Computed values

DFT-PBEsol gives ScAlW3O12 (P2_13) a magnetization M of 0.00 μ_B/atom.